Computed values

Within RPBE on rescaled r2SCAN geometries, the C-S pair (interstitial C and S on Ru's site) in Ru in P6<sub>3</sub>/mmc (supercell of 96 sites, d<sub>pair</sub> = 1.77 Å, no host neighbors in common, CN(C–Ru) = 4) (remark: not checked against measurements; the interaction reaches far, so further shells and periodic images may matter) is found to have an E<sub>b</sub> (positive if bound) of 0.460 eV.
Within RPBE on rescaled r2SCAN geometries, the Mn-B pair (Mn on Cu's site and interstitial B) in Cu in Fm-3m (cell with 108 lattice sites, defect–defect distance 4.07 Å, 1 bridging host atom, B 6-fold coordinated to Cu) (remark: not checked against measurements; the lone B has another site of nearly the same energy) is found to have an E<sub>b</sub> (positive if bound) of 0.008 eV.